Computed values

At the scalar-relativistic PBE0 level, a single gas-phase pair of neutral Ar and Hg atoms (collision treated classically, repulsive wall only, lowest state found, as a function of relative translational energy) (remark: not checked against measurements) shows a σMT(E = 100 eV) of 4.59 Å², a σMT(E = 300 eV) of 2.79 Å², a σMT(E = 1000 eV) of 1.52 Å² and a σMT(E = 3000 eV) of 0.782 Å².

According to scalar-relativistic Hartree-Fock, a single gas-phase pair of neutral Pt and Au atoms (collision treated classically, repulsive wall only, lowest state found, as a function of relative translational energy) (remark: not checked against measurements) has a σMT(E = 100 eV) of 5.88 Å², a σMT(E = 300 eV) of 3.87 Å², a σMT(E = 1000 eV) of 2.31 Å² and a σMT(E = 3000 eV) of 1.35 Å².

At the scalar-relativistic LDA level, a single gas-phase pair of neutral S and Ru atoms (collision treated classically, repulsive wall only, lowest state found, as a function of relative translational energy) (remark: not checked against measurements) shows a σMT(E = 100 eV) of 3.59 Å², a σMT(E = 300 eV) of 2.30 Å², a σMT(E = 1000 eV) of 1.20 Å² and a σMT(E = 3000 eV) of 0.579 Å².

According to scalar-relativistic CCSD(T), a single gas-phase pair of neutral Cr and Pb atoms (collision treated classically, repulsive wall only, lowest state found, as a function of relative translational energy) (remark: not checked against measurements) has a σMT(E = 100 eV) of 4.94 Å², a σMT(E = 300 eV) of 3.03 Å² and a σMT(E = 1000 eV) of 1.65 Å².

At the scalar-relativistic Hartree-Fock level, a single gas-phase pair of neutral Ga and Te atoms (collision treated classically, repulsive wall only, lowest state found, as a function of relative translational energy) (remark: not checked against measurements) shows a σMT(E = 100 eV) of 4.61 Å², a σMT(E = 300 eV) of 2.94 Å², a σMT(E = 1000 eV) of 1.65 Å² and a σMT(E = 3000 eV) of 0.859 Å².

According to scalar-relativistic MP2, an isolated pair of neutral F and Hg atoms (lowest electronic state found, classical scattering by the repulsive part of the potential, by centre-of-mass energy) (remark: not checked against measurements) has a σMT(E = 100 eV) of 3.37 Å², a σMT(E = 300 eV) of 2.05 Å², a σMT(E = 1000 eV) of 1.06 Å² and a σMT(E = 3000 eV) of 0.520 Å².

According to scalar-relativistic PBE0, a single gas-phase pair of neutral V and Cd atoms (collision treated classically, repulsive wall only, lowest state found, as a function of relative translational energy) (remark: not checked against measurements) has a σMT(E = 100 eV) of 4.30 Å², a σMT(E = 300 eV) of 2.59 Å², a σMT(E = 1000 eV) of 1.40 Å² and a σMT(E = 3000 eV) of 0.729 Å².

At the scalar-relativistic r2SCAN level, an isolated pair of neutral Zn and Ru atoms (lowest electronic state found, classical scattering by the repulsive part of the potential, by centre-of-mass energy) (remark: not checked against measurements) shows a σMT(E = 100 eV) of 4.10 Å², a σMT(E = 300 eV) of 2.57 Å², a σMT(E = 1000 eV) of 1.42 Å² and a σMT(E = 3000 eV) of 0.778 Å².

According to scalar-relativistic MP2, a single gas-phase pair of neutral Mg and Cd atoms (collision treated classically, repulsive wall only, lowest state found, as a function of relative translational energy) (remark: not checked against measurements) has a σMT(E = 100 eV) of 3.70 Å², a σMT(E = 300 eV) of 2.22 Å², a σMT(E = 1000 eV) of 1.09 Å² and a σMT(E = 3000 eV) of 0.518 Å².

According to scalar-relativistic Hartree-Fock, a single gas-phase pair of neutral Ge and I atoms (collision treated classically, repulsive wall only, lowest state found, as a function of relative translational energy) (remark: not checked against measurements) has a σMT(E = 100 eV) of 4.95 Å², a σMT(E = 300 eV) of 3.06 Å², a σMT(E = 1000 eV) of 1.70 Å² and a σMT(E = 3000 eV) of 0.887 Å².

At the scalar-relativistic ωB97M-V level, a single gas-phase pair of neutral Si and Kr atoms (collision treated classically, repulsive wall only, lowest state found, as a function of relative translational energy) (remark: not checked against measurements) shows a σMT(E = 100 eV) of 3.91 Å², a σMT(E = 300 eV) of 2.16 Å², a σMT(E = 1000 eV) of 1.04 Å² and a σMT(E = 3000 eV) of 0.480 Å².

At the scalar-relativistic LDA level, an isolated pair of neutral Br and Re atoms (lowest electronic state found, classical scattering by the repulsive part of the potential, by centre-of-mass energy) (remark: not checked against measurements) shows a σMT(E = 100 eV) of 4.80 Å², a σMT(E = 300 eV) of 3.14 Å², a σMT(E = 1000 eV) of 1.77 Å² and a σMT(E = 3000 eV) of 0.987 Å².

According to scalar-relativistic CCSD(T), a single gas-phase pair of neutral Mg and Y atoms (collision treated classically, repulsive wall only, lowest state found, as a function of relative translational energy) (remark: not checked against measurements; less sure, as one determinant describes the pair poorly) has a σMT(E = 100 eV) of 3.80 Å², a σMT(E = 300 eV) of 2.04 Å², a σMT(E = 1000 eV) of 0.989 Å² and a σMT(E = 3000 eV) of 0.456 Å².

At the scalar-relativistic CCSD(T) level, an isolated pair of neutral N and V atoms (lowest electronic state found, classical scattering by the repulsive part of the potential, by centre-of-mass energy) (remark: not checked against measurements) shows a σMT(E = 100 eV) of 1.90 Å², a σMT(E = 300 eV) of 1.14 Å², a σMT(E = 1000 eV) of 0.531 Å² and a σMT(E = 3000 eV) of 0.215 Å².

At the scalar-relativistic PBE0 level, a single gas-phase pair of neutral S and Ba atoms (collision treated classically, repulsive wall only, lowest state found, as a function of relative translational energy) (remark: not checked against measurements) shows a σMT(E = 100 eV) of 4.77 Å², a σMT(E = 300 eV) of 2.82 Å², a σMT(E = 1000 eV) of 1.37 Å² and a σMT(E = 3000 eV) of 0.657 Å².

At the scalar-relativistic MP2 level, a single gas-phase pair of neutral N and Fe atoms (collision treated classically, repulsive wall only, lowest state found, as a function of relative translational energy) (remark: not checked against measurements; far from CCSD(T), as second order isn't enough) shows a σMT(E = 100 eV) of 1.80 Å², a σMT(E = 300 eV) of 1.10 Å², a σMT(E = 1000 eV) of 0.543 Å² and a σMT(E = 3000 eV) of 0.227 Å².

At the scalar-relativistic MP2 level, a single gas-phase pair of neutral Ni and Tl atoms (collision treated classically, repulsive wall only, lowest state found, as a function of relative translational energy) (remark: not checked against measurements; less sure, as one determinant describes the pair poorly; far from CCSD(T), as second order isn't enough) shows a σMT(E = 100 eV) of 4.68 Å² and a σMT(E = 300 eV) of 3.00 Å².

According to scalar-relativistic r2SCAN, a single gas-phase pair of neutral Ti and Tc atoms (collision treated classically, repulsive wall only, lowest state found, as a function of relative translational energy) (remark: not checked against measurements) has a σMT(E = 100 eV) of 3.55 Å², a σMT(E = 300 eV) of 2.34 Å², a σMT(E = 1000 eV) of 1.33 Å² and a σMT(E = 3000 eV) of 0.675 Å².

At the scalar-relativistic ωB97M-V level, a single gas-phase pair of neutral Cd and Xe atoms (collision treated classically, repulsive wall only, lowest state found, as a function of relative translational energy) (remark: not checked against measurements) shows a σMT(E = 100 eV) of 5.70 Å², a σMT(E = 300 eV) of 3.66 Å², a σMT(E = 1000 eV) of 2.09 Å² and a σMT(E = 3000 eV) of 1.12 Å².

At the scalar-relativistic ωB97M-V level, a single gas-phase pair of neutral Cr and Mo atoms (collision treated classically, repulsive wall only, lowest state found, as a function of relative translational energy) (remark: not checked against measurements) shows a σMT(E = 100 eV) of 3.48 Å², a σMT(E = 300 eV) of 2.31 Å², a σMT(E = 1000 eV) of 1.34 Å² and a σMT(E = 3000 eV) of 0.692 Å².

According to scalar-relativistic MP2, a single gas-phase pair of neutral O and Zr atoms (collision treated classically, repulsive wall only, lowest state found, as a function of relative translational energy) (remark: not checked against measurements; less sure, as one determinant describes the pair poorly) has a σMT(E = 300 eV) of 1.59 Å² and a σMT(E = 1000 eV) of 0.787 Å².

According to scalar-relativistic MP2, an isolated pair of neutral In and Sn atoms (lowest electronic state found, classical scattering by the repulsive part of the potential, by centre-of-mass energy) (remark: not checked against measurements; less sure, as one determinant describes the pair poorly) has a σMT(E = 300 eV) of 3.58 Å².

According to scalar-relativistic LDA, a single gas-phase pair of neutral Ni and Tc atoms (collision treated classically, repulsive wall only, lowest state found, as a function of relative translational energy) (remark: not checked against measurements) has a σMT(E = 100 eV) of 3.66 Å², a σMT(E = 300 eV) of 2.38 Å², a σMT(E = 1000 eV) of 1.37 Å² and a σMT(E = 3000 eV) of 0.743 Å².

At the scalar-relativistic MP2 level, an isolated pair of neutral La atoms (lowest electronic state found, classical scattering by the repulsive part of the potential, by centre-of-mass energy) (remark: not checked against measurements; less sure, as one determinant describes the pair poorly) shows a σMT(E = 100 eV) of 6.57 Å² and a σMT(E = 300 eV) of 4.06 Å².

According to scalar-relativistic PBE0, a single gas-phase pair of neutral Na and Cd atoms (collision treated classically, repulsive wall only, lowest state found, as a function of relative translational energy) (remark: not checked against measurements) has a σMT(E = 100 eV) of 3.59 Å², a σMT(E = 300 eV) of 2.11 Å², a σMT(E = 1000 eV) of 1.03 Å² and a σMT(E = 3000 eV) of 0.489 Å².

According to scalar-relativistic PBE0, an isolated pair of neutral Be and K atoms (lowest electronic state found, classical scattering by the repulsive part of the potential, by centre-of-mass energy) (remark: not checked against measurements) has a σMT(E = 100 eV) of 2.00 Å², a σMT(E = 300 eV) of 0.918 Å², a σMT(E = 1000 eV) of 0.348 Å² and a σMT(E = 3000 eV) of 0.123 Å².

At the scalar-relativistic r2SCAN level, a system of two uncharged F atoms in free space (collision treated classically, repulsive wall only, lowest state found, as a function of relative translational energy) (remark: not checked against measurements) shows a σMT(E = 100 eV) of 1.42 Å², a σMT(E = 300 eV) of 0.803 Å², a σMT(E = 1000 eV) of 0.354 Å² and a σMT(E = 3000 eV) of 0.128 Å².

According to scalar-relativistic PBE0, an isolated pair of neutral Rb and Hg atoms (lowest electronic state found, classical scattering by the repulsive part of the potential, by centre-of-mass energy) (remark: not checked against measurements) has a σMT(E = 100 eV) of 5.40 Å², a σMT(E = 300 eV) of 3.44 Å², a σMT(E = 1000 eV) of 1.97 Å² and a σMT(E = 3000 eV) of 1.08 Å².

According to scalar-relativistic LDA, a single gas-phase pair of neutral C and Cu atoms (collision treated classically, repulsive wall only, lowest state found, as a function of relative translational energy) (remark: not checked against measurements) has a σMT(E = 100 eV) of 1.85 Å², a σMT(E = 300 eV) of 1.07 Å², a σMT(E = 1000 eV) of 0.517 Å² and a σMT(E = 3000 eV) of 0.213 Å².

At the scalar-relativistic r2SCAN level, a single gas-phase pair of neutral Ne and Cd atoms (collision treated classically, repulsive wall only, lowest state found, as a function of relative translational energy) (remark: not checked against measurements) shows a σMT(E = 100 eV) of 3.44 Å², a σMT(E = 300 eV) of 1.99 Å², a σMT(E = 1000 eV) of 0.978 Å² and a σMT(E = 3000 eV) of 0.459 Å².

At the scalar-relativistic LDA level, an isolated pair of neutral Ar and Cs atoms (lowest electronic state found, classical scattering by the repulsive part of the potential, by centre-of-mass energy) (remark: not checked against measurements) shows a σMT(E = 100 eV) of 5.18 Å², a σMT(E = 300 eV) of 2.98 Å², a σMT(E = 1000 eV) of 1.44 Å² and a σMT(E = 3000 eV) of 0.698 Å².

According to scalar-relativistic CCSD(T), a single gas-phase pair of neutral P and Ag atoms (collision treated classically, repulsive wall only, lowest state found, as a function of relative translational energy) (remark: not checked against measurements) has a σMT(E = 100 eV) of 3.70 Å², a σMT(E = 300 eV) of 2.33 Å², a σMT(E = 1000 eV) of 1.21 Å² and a σMT(E = 3000 eV) of 0.583 Å².